We ran MACE-MPA-0 (machine-learned potential) on V substituting for Cr in Y2CrMoCSi2 [Cm] (1 in 4) and found that its substitution energy is -0.13 eV.
We ran HSE03 on a neutral Sb self-interstitial (Sb_{i}) in Nb4GeC2Sb [#187] (32 atoms per supercell) and found that its density of states within about 0.4 eV of the Fermi level is 0.406 states/eV per atom.
When O substituting for F (O_{F}) in LiF [#139] (-1.6% equibiaxial strain parallel to (001), O doping level 25%) is calculated with PBEsol, the lattice constant a is 2.785 Å, the lattice constant c is 4.136 Å, the mean distance from the doped site to its 6 nearest neighbours is 2.020 Å and the change in volume per atom is 2.143 %.
When Na3HgF6 [R3] is calculated with r²SCAN+D3(BJ)+SOC (remark: doubtful: the average over energy may be far from the value at the Fermi level itself, and can even change the other way), the density of states within about 0.4 eV of the Fermi level is 0.550 states/eV per atom.
We ran r2SCAN on a neutral Ni-on-Pt antisite (next to 7 Ni and 5 Pt) in Pt7Ni5 [P2/m] (24-atom cell) and found that its density of states within about 0.4 eV of the Fermi level is 1.006 states/eV per atom, its spin polarisation near the Fermi level is -51.44 %, its net spin moment of the cell is 14.27 μB and its largest spin moment on one atom is 1.035 μB.
When PdNi2Sn4 [C2/m] is calculated with HSE06, the density of states within about 0.2 eV of the Fermi level is 0.285 states/eV per atom.
When neutral Co on the Pt site (Co_{Pt}) (next to 4 Co, 4 Fe, 2 Ni and 2 Pt) in Fe3Co2Pt2Ni5 [#25] (48 atoms per supercell) is calculated with r2SCAN, the mean outward shift of the defect site's first shell of neighbours is -0.056 Å and the largest shift of a host atom is 0.099 Å.
When a (110)-oriented slab of IrNiCuAl (film thickness ~8 Å) is calculated with PBEsol, the lattice constant a is 4.110 Å, the lattice constant b is 5.812 Å, the mean distance to the nearest neighbour is 2.481 Å and the height between the outermost atoms is 6.569 Å.
When Ge substituting for Al (Ge_{Al}) (site 2 of 4) in In3GaAl4P8 [#156] (site fraction 1/12) is calculated with PBEsol (remark: doubtful), the net spin moment of the cell is 0.250 μB and the largest spin moment on one atom is 0.036 μB.
We ran r²SCAN+D3(BJ)-ATM on a (11-20)-oriented Li2BaSrSb2 surface [#164] (thickness t = 4.8 Å) and found that its electron affinity is 2.14 eV.
We ran OFR2 on the (010) surface of Ag2PdF4 [P21/c] (13.1 Å film) and found that its electron affinity is 4.56 eV.
We ran LDA on a 2D sheet of Bi4Sb2SeTe8 and found that its electron affinity is 4.77 eV.
When Cd substituting for Sc in Sc2InAlN4 [Cmmm] (1 in 8) is calculated with r2SCAN, the lattice constant a is 6.307 Å, the lattice constant b is 8.931 Å, the lattice constant c is 3.139 Å, the mean distance from the doped site to its 6 nearest neighbours is 2.318 Å and the change in volume per atom is 0.994 %.
When Cs2NaAs [#194] is calculated with GW (G0W0@r²SCAN), the calculated band gap is 0.82 eV.
We ran PBEsol on a neutral Au vacancy (V_{Au}) (next to 7 Au, 3 In and 2 Pd) in PdAu4In [#12] (36 atoms per supercell) and found that its density of states within about 0.4 eV of the Fermi level is 0.324 states/eV per atom.
When V substituting for Ti in Zr2TiC3 [I4/mmm] (1 in 5) is calculated with r2SCAN, the lattice constant a is 3.256 Å, the lattice constant c is 13.70 Å, the mean distance from the doped site to its 6 nearest neighbours is 2.231 Å and the change in volume per atom is -0.699 %.
When a (11-20)-oriented YLuO3 surface [#161] (thickness t = 5.7 Å) is calculated with r2SCAN, the surface energy is 1.30 J/m².
We ran MACE-MPA-0 (machine-learned potential) on Ni2Pt2AlSi7 [#42] and found that its volume is 15.0 Å³ per atom.
We ran PET-OMat-S (machine-learned potential) on a neutral W vacancy (V_{W}) (site 1 of 4) in W2SSe3 [#156] (supercell size: 48 atoms, reference: pure elements) (remark: doubtful: it includes the strain energy of another functional's geometry) and found that its defect formation energy is 4.16 eV.
When Au substituting for Ag (Au_{Ag}) in RbLiAg2Br4 [#23] (site fraction 1/8) is calculated with r2SCAN, the calculated widest gap near the Fermi level is 2.030 eV and the calculated gap between filled and empty levels is 2.030 eV.
We ran HISS on a (110)-oriented slab of MgGeO3 (approximately 8 Å thick, with S on the outermost O sites) and found that its calculated smallest direct gap is 2.353 eV.
We ran r²SCAN+rVV10 on Fe substituting for Rh (Fe_{Rh}) in Hf2RuRh [#225] (site fraction 1/8) and found that its density of states within about 0.4 eV of the Fermi level is 0.624 states/eV per atom, its spin polarisation near the Fermi level is 6.64 %, its net spin moment of the cell is 2.187 μB and its largest spin moment on one atom is 1.855 μB.
When Ba2FeNbO6 [Fm-3m] is calculated with MVS (remark: not the ground state), the largest spin moment on one atom is 4.144 μB.
When Sb substituting for Sn (Sb_{Sn}) in Sn2GeSiO8 [#5] (site fraction 1/4) is calculated with HSE06, the calculated widest gap near the Fermi level is 1.962 eV, the calculated gap between filled and empty levels is 1.490 eV, the net spin moment of the cell is 1 μB and the largest spin moment on one atom is 0.235 μB.
When a 2D sheet of HfZrPtSe6 [#8] (2-layer slab) is calculated with rVV10, the calculated smallest direct gap is 0.718 eV.
When the (11-20) surface of MgZn2N2 [P-3m1] (5.0 Å film) is calculated with HSE06, the calculated band gap is 0.74 eV.
We ran LDA on a neutral Ge vacancy (V_{Ge}) in Cu7Ge [#225] (supercell size: 32 atoms, chemical potential limit: Ge-rich) (remark: doubtful: it includes the strain energy of another functional's geometry) and found that its defect formation energy is 1.77 eV.
We ran EAM (force field) on Zr3Fe2Cu [#123] and found that its elastic constant C44 is 82.46 GPa, its Poisson's ratio (Hill average) is 0.330, its longitudinal speed of sound in a polycrystal is 5.042 km/s, its transverse speed of sound in a polycrystal is 2.539 km/s and its elastic Debye temperature is 337.6 K.
When Mg substituting for Zn in ZnAu2F8 [P21/c] (1 in 4) is calculated with r2SCAN, the lattice constant a is 5.511 Å, the lattice constant b is 5.516 Å, the lattice constant c is 10.76 Å, the mean distance from the doped site to its 6 nearest neighbours is 2.000 Å and the change in volume per atom is -0.102 %.
When the (010) surface of BaN3Cl [P21/m] (6.7 Å film) is calculated with PBEsol, the electron affinity is 1.42 eV.
When a neutral Pd interstitial in Sr2Ca6IrPd [Fm-3m] (30-atom cell) is calculated with r2SCAN, the largest shift of a host atom is 0.077 Å.
When a neutral S vacancy (V_{S}) in Hf4AuC2S [#187] (32 atoms per supercell) is calculated with PBEsol, the density of states within about 0.4 eV of the Fermi level is 0.460 states/eV per atom.